Calculated properties

We ran DFT (r2SCAN) on monoclinic Pd$_{3}$Cu$_{2}$Au$_{4}$ intermetallic in C2/m and found that its mean interband ε2 from 800 to 2500 nm is 20.